Sc4Bi2O (space group I4/mmm), (100) surface, 4.3 Å film by PBEsol => work function 3.52 eV
Sc2RuGeSi (010) (space group C2/m), 8.1 Å thick film by HSE06 => work function 4.04 eV
MgYAu4Zn2, (11-20) film, about 9 Å thick, with Ag for the outermost Au by HISS => work function 3.98 eV
HfPd2Si2 (space group I4/mmm), (100) surface, 7.8 Å film by LDA => work function 4.94 eV
CaAg2ZnF8 (010) (space group C2/m), 10.3 Å thick film by r²SCAN+D3(BJ) => work function 7.33 eV
Ta3W2Mo (110) (space group P4/mmm), 6.8 Å thick film by SCAN+rVV10 => work function 4.87 eV
MgAg2Cu (110) (space group Fm-3m), 6.7 Å thick film by r2SCAN (remark: doubtful: the k-mesh, or the interpolation on it, may be too coarse) => work function 4.18 eV
ScHf2NiCu2Al3 (010) (space group Amm2), 16.7 Å thick film by r²SCAN+rVV10 => work function 3.65 eV